DFT results

Calculations on the reaction C2H5S* + H2O → EtSH + OH* at a full inhibitor layer of ethanethiol (bound by EtSH → C2H5S* + ½ H2; 6.3 per nm²) on bare Ru(0001) (1.57 nm² cell) with RPBE//r²SCAN+rVV10 (remark: r2SCAN+rVV10 missed its lab check on layers' densities and losses) yield a reaction energy to the adsorbed products, relative to the separated reactants of 1.72 eV, a ΔE_rxn (separated reactants → separated products) of 0.09 eV and a reaction energy for desorption of the gaseous product of -1.64 eV.

Calculations on CH3CHC(O)CCHC* + O* → CH2CHC(O)CCHC* + OH* on Mo(110) with RPBE//rev-vdW-DF2 (remark: not checked against measurements) yield an energy of reaction with all species adsorbed separately of 0.80 eV.